| crystal | symmetry | functional | cell volume per atom [Å^3/atom] |
|---|---|---|---|
| tetragonal LaLiSb₂O₇ | I4̄m2, tetragonal | DFT (LDA) | 13 |